Calculated properties

* Cu₃NaSe₄Ti (space group P4̄3m): r2SCAN average QTAIM charge of Na 0.85 e, average QTAIM charge of Cu 0.38 e, average QTAIM charge of Ti 1.60 e, average QTAIM charge of Se -0.90 e
* Cl₆HgLi₄ (space group Cm): r2SCAN+rVV10 volume per atom 19.3 A^3/atom
* PdY₄Zn₃ (space group P4/mmm): r2SCAN volume-normalized absorption cross section of a small nanosphere in water (400–700 nm) 20 μm²/μm³, volume-normalized absorption cross section of a small nanosphere in water (700–1350 nm) 7.5 μm²/μm³
* V4W4Mo5 (space group C2/m): r2SCAN average QTAIM charge of V 0.61 e, average QTAIM charge of W -0.45 e, average QTAIM charge of Mo -0.13 e
* C₁₉H₁₆AuClN₂ (space group Cc): HSE06 computed minimum direct energy gap 3.73 eV, computed band gap including spin-orbit coupling 3.68 eV, computed direct band gap with SOC 3.72 eV
* Ca₅Mg₃Sr (space group P6₃/mcm): r2SCAN density of states at the Fermi energy 0.90 per eV per atom
* BaBi (space group C2/m): r2SCAN+rVV10 zz component of the Ba electric-field-gradient tensor in its principal axis system 6.03 ×10²¹ V/m², asymmetry parameter η of the Ba EFG tensor 0.17, magnitude of the Ba quadrupole coupling constant 34.4 MHz, highest pure quadrupole resonance frequency of barium 17.3 MHz, zz component of the Bi electric-field-gradient tensor in its principal axis system 100 ×10²¹ V/m², asymmetry parameter η of the Bi EFG tensor 0.04
* Ce₂Co₁₂P₇ (space group P6̄): r2SCAN mean atoms-in-molecules (AIM) basin volume for Ce 16.7 Å3, mean atoms-in-molecules (AIM) basin volume for Co 10.4 Å3, mean atoms-in-molecules (AIM) basin volume for P 13.7 Å3
* F₈Hg₂Mn (space group C2/m): r2SCAN+U magnetisation μ0M 0.24 T
* Ni₂ScZr₂ (space group C2/m): r2SCAN mean atoms-in-molecules (AIM) basin volume for Sc 13.4 Å3, mean atoms-in-molecules (AIM) basin volume for Zr 17.9 Å3, mean atoms-in-molecules (AIM) basin volume for Ni 20.1 Å3
* C₁₂H₁₁ClN₄O (space group P1̄): r2SCAN+rVV10 energy above the ground-state hull 227 meV per atom, E_coh 5.01 eV/atom, D_calc 1.52 g/cm3
* ScZn₂Zr (space group P4/mmm): r2SCAN magnitude of the Zr quadrupole coupling constant 6.78 MHz, highest pure quadrupole resonance frequency of zirconium 2.03 MHz, zz component of the Zn electric-field-gradient tensor in its principal axis system -0.51 ×10²¹ V/m², asymmetry parameter η of the Zn EFG tensor 0.00, magnitude of the Zn quadrupole coupling constant 1.51 MHz, highest pure quadrupole resonance frequency of zinc 0.452 MHz